Calculated properties

r2SCAN+rVV10 gives tetrakis(dimethylamido)hafnium adsorbed on a full inhibitor layer of aniline (bound by aniline → C6H6N* + H*; 2.7 per nm²), less one molecule per cell, on bare amorphous Al2O3 substrate (1.11 nm² cell) (remark: one patch of a glass that a learned potential made) a shortest adsorbate–surface H–Al distance (H of the adsorbate, Al of the surface) of 2.50 angstrom, a height of the precursor Hf atom above the topmost heavy atom of the undisturbed layer of -0.8 angstrom and a net Bader charge on the adsorbed molecule of 0.01 e.